crystal  case  functional  remark  electron-impact TICS at 12 eV [Å²]  electron-impact TICS at 15 eV [Å²]  electron-impact TICS at 20 eV [Å²]  electron-impact TICS at 30 eV [Å²]  electron-impact TICS at 50 eV [Å²]  electron-impact TICS at 70 eV [Å²]
gaseous MoF5(NHMe)  name: pentafluoro(methylamido)molybdenum  binary-encounter-Bethe (BEB) theory on Hartree-Fock orbitals with an ωB97M-V threshold  not checked against measurements; Hartree-Fock's electronic state may differ from DFT's  0.0924  0.342  1.42  5.19  9.44  11.3
gaseous AcOMe  name: methyl acetate  binary-encounter-Bethe (BEB) theory on Hartree-Fock orbitals with an ωB97M-V threshold  not checked against measurements  0.119  0.541  2.19  5.35  8.45  9.45
gaseous SbOCl2  name: dichlorooxoantimony  binary-encounter-Bethe (BEB) theory on Hartree-Fock orbitals with an ωB97M-V threshold  not checked against measurements  0.182  1.21  3.79  7.34  10.2  10.8
gaseous C2F5Br  name: bromopentafluoroethane  binary-encounter-Bethe (BEB) theory on Hartree-Fock orbitals with an ωB97M-V threshold  not checked against measurements  0.0688  0.759  2.00  5.03  8.54  9.96
gaseous MnO2F  name: fluorodioxomanganese  binary-encounter-Bethe (BEB) theory on Hartree-Fock orbitals with an ωB97M-V threshold  not checked against measurements; its ionization threshold is unsure; Hartree-Fock's electronic state may differ from DFT's; a ground state's spin is unsure  0.00399  0.0860  0.743  2.48  4.43  5.29
gaseous SiOCl2  name: dichlorooxosilicon  binary-encounter-Bethe (BEB) theory on Hartree-Fock orbitals with an ωB97M-V threshold  not checked against measurements  0.124  0.760  2.92  6.17  8.96  9.65
gaseous TiF4(NHMe2)  name: (dimethylamine)tetrafluorotitanium  binary-encounter-Bethe (BEB) theory on Hartree-Fock orbitals with an ωB97M-V threshold  not checked against measurements; Hartree-Fock's electronic state may differ from DFT's  0.0711  0.325  2.00  6.35  10.9  12.7
gaseous CH2CHO  name: vinoxy radical  binary-encounter-Bethe (BEB) theory on Hartree-Fock orbitals with an ωB97M-V threshold  not checked against measurements  0.114  0.502  1.45  3.28  5.04  5.58
gaseous Cd(OH)2  name: dihydroxocadmium  binary-encounter-Bethe (BEB) theory on Hartree-Fock orbitals with an ωB97M-V threshold  not checked against measurements  0.182  0.900  2.25  4.59  6.94  7.77
gaseous MnO2  name: manganese dioxide  binary-encounter-Bethe (BEB) theory on Hartree-Fock orbitals with an ωB97M-V threshold  not checked against measurements; its ionization threshold is unsure; Hartree-Fock's electronic state may differ from DFT's  0.0534  0.346  1.23  2.80  4.41  5.05
gaseous AsH2(CF3)  name: (trifluoromethyl)arsine  binary-encounter-Bethe (BEB) theory on Hartree-Fock orbitals with an ωB97M-V threshold  not checked against measurements  0.163  0.700  1.95  4.47  6.99  7.86
gaseous CH3Br  name: bromomethane  binary-encounter-Bethe (BEB) theory on Hartree-Fock orbitals with an ωB97M-V threshold  not checked against measurements  0.510  1.50  3.20  5.44  7.08  7.27
gaseous AlBr3  name: aluminium tribromide  binary-encounter-Bethe (BEB) theory on Hartree-Fock orbitals with an ωB97M-V threshold  not checked against measurements  0.176  2.40  6.25  10.7  13.6  13.8
gaseous TiCl3(OCH2CF3)  name: trichloro(2,2,2-trifluoroethoxo)titanium  binary-encounter-Bethe (BEB) theory on Hartree-Fock orbitals with an ωB97M-V threshold  not checked against measurements; Hartree-Fock's electronic state may differ from DFT's  0.0556  1.04  4.55  10.4  16.2  18.1
gaseous GaCl3(py)  name: trichloro(pyridine)gallium  binary-encounter-Bethe (BEB) theory on Hartree-Fock orbitals with an ωB97M-V threshold  not checked against measurements  0.250  2.83  7.69  14.8  21.1  22.5
gaseous SiFBr2I  name: dibromofluoroiodosilane  binary-encounter-Bethe (BEB) theory on Hartree-Fock orbitals with an ωB97M-V threshold  not checked against measurements  0.548  2.83  6.63  11.4  14.9  15.3
gaseous CoO(OH)  name: hydroxooxocobalt  binary-encounter-Bethe (BEB) theory on Hartree-Fock orbitals with an ωB97M-V threshold  not checked against measurements; its ionization threshold is unsure; Hartree-Fock's electronic state may differ from DFT's  0.0415  0.417  1.44  3.15  4.92  5.62
gaseous TaF4(NHtBu)  name: (tert-butylamido)tetrafluorotantalum  binary-encounter-Bethe (BEB) theory on Hartree-Fock orbitals with an ωB97M-V threshold  not checked against measurements; Hartree-Fock's electronic state may differ from DFT's  0.208  0.790  3.58  9.63  15.6  17.8
gaseous LaFCl2  name: dichlorofluorolanthanum  binary-encounter-Bethe (BEB) theory on Hartree-Fock orbitals with an ωB97M-V threshold  not checked against measurements; Hartree-Fock's electronic state may differ from DFT's  0.0890  1.68  4.46  7.95  11.1  11.8
gaseous Me2O  name: dimethyl ether  binary-encounter-Bethe (BEB) theory on Hartree-Fock orbitals with an ωB97M-V threshold  not checked against measurements  0.189  0.607  1.96  4.34  6.56  7.19
gaseous Si(SiH3)F3  name: trifluoro(silyl)silane  binary-encounter-Bethe (BEB) theory on Hartree-Fock orbitals with an ωB97M-V threshold  not checked against measurements  0.0186  0.491  1.84  4.81  7.53  8.42
gaseous Ge(CH2tBu)Cl3  name: trichloro(neopentyl)germane  binary-encounter-Bethe (BEB) theory on Hartree-Fock orbitals with an ωB97M-V threshold  not checked against measurements  0.159  1.97  7.55  15.8  22.7  24.1
gaseous Ga(NCO)  name: (isocyanato)gallium  binary-encounter-Bethe (BEB) theory on Hartree-Fock orbitals with an ωB97M-V threshold  not checked against measurements  0.260  1.09  2.41  4.52  6.41  6.99
gaseous Si(OH)2(OEt)2  name: diethoxydihydroxysilane  binary-encounter-Bethe (BEB) theory on Hartree-Fock orbitals with an ωB97M-V threshold  not checked against measurements  0.136  1.05  4.55  10.8  16.7  18.5
gaseous RuClBr  name: bromochlororuthenium  binary-encounter-Bethe (BEB) theory on Hartree-Fock orbitals with an ωB97M-V threshold  not checked against measurements; Hartree-Fock's electronic state may differ from DFT's  0.398  2.14  5.02  8.58  11.2  11.6
gaseous C2H5Br  name: bromoethane  binary-encounter-Bethe (BEB) theory on Hartree-Fock orbitals with an ωB97M-V threshold  not checked against measurements  0.606  1.74  3.99  7.04  9.40  9.75
gaseous TiCl3Br  name: bromotrichlorotitanium  binary-encounter-Bethe (BEB) theory on Hartree-Fock orbitals with an ωB97M-V threshold  not checked against measurements; Hartree-Fock's electronic state may differ from DFT's  0.230  1.60  5.65  10.7  14.6  15.4
gaseous ScFCl2  name: dichlorofluoroscandium  binary-encounter-Bethe (BEB) theory on Hartree-Fock orbitals with an ωB97M-V threshold  not checked against measurements; Hartree-Fock's electronic state may differ from DFT's  0.0169  1.00  3.38  6.58  9.21  9.88
gaseous SO2I2  name: diiododioxosulfur  binary-encounter-Bethe (BEB) theory on Hartree-Fock orbitals with an ωB97M-V threshold  not checked against measurements  0.588  2.59  5.75  10.0  13.3  13.9
gaseous Me2SO2  name: dimethyl sulfone  binary-encounter-Bethe (BEB) theory on Hartree-Fock orbitals with an ωB97M-V threshold  not checked against measurements  0.0913  0.571  2.28  5.71  9.10  10.2
gaseous SiN  name: silicon mononitride  binary-encounter-Bethe (BEB) theory on Hartree-Fock orbitals with an ωB97M-V threshold  not checked against measurements  0.278  0.955  2.18  3.66  4.69  4.82
gaseous Nb(NtBu)F3  name: (tert-butylimido)trifluoroniobium  binary-encounter-Bethe (BEB) theory on Hartree-Fock orbitals with an ωB97M-V threshold  not checked against measurements; Hartree-Fock's electronic state may differ from DFT's  0.426  1.29  4.37  10.2  15.8  17.6